DFT results

| Crystal | Space group | Theory | Result |
|---|---|---|---|
| Ca3Fe2Re2O12 | P1 | r2SCAN+U shifted to the HSE06 gap | refractive index at 589 nm (at 11° from c) 1.82; refractive index at 589 nm (at 38° from a) 2.19; refractive index at 589 nm (at 37° from b) 2.29 |
| KTlAg2I4 | I222 | r2SCAN shifted to the HSE06 gap + SOC | refractive index at 589 nm (along a) 2.44; refractive index at 589 nm (along b) 2.40; refractive index at 589 nm (along c) 2.25 |